Simulation summary

When aluminum at the germanium position (next to 2 Ge and 2 Si) in Sn2Ge3Si7 (Cm, monoclinic) (1 out of 9) is calculated with r2SCAN, the lattice constant a is 13.32 Å, the lattice constant b is 4.010 Å, the lattice constant c is 11.45 Å, the mean distance from the doped site to its 4 nearest neighbours is 2.452 Å and the change in volume per atom is 0.224 %.
When the (100) face of In3Ga2PSb4 (Imm2, orthorhombic) (6.6 Å slab) is calculated with PBEsol, the calculated band gap is 0.00 eV.
We ran PBEsol+SOC on a neutral Np vacancy in NpOS (P4/nmm) (24-atom cell) and found that its net spin moment of the cell is 14.88 μB, its largest spin moment on one atom is 2.392 μB and its largest orbital moment on one atom, in size is 2.428 μB.
When SrPtCuGa2 (P4/nmm, tetragonal) is calculated with TM, the density of states within about 0.4 eV of the Fermi level is 0.465 states/eV per atom.
We ran vdW-DF2 on Ti2CSb (R-3m, rhombohedral) and found that its density of states within about 0.4 eV of the Fermi level is 0.841 states/eV per atom.
When RbSbO2 (C2/c, monoclinic) is calculated with HSE06, the lattice constant a is 8.041 Å, the lattice constant b is 9.371 Å and the lattice constant c is 5.579 Å.
We ran r2SCAN+SOC on Mg substituting for Al in Ti3AlC (Pm-3m) (1 in 8) and found that its substitution energy is 1.18 eV.
We ran HSE06 on silver at the copper position in Pt2CuAl (P4/mmm, tetragonal) (1 out of 8) and found that its substitution energy is 0.95 eV.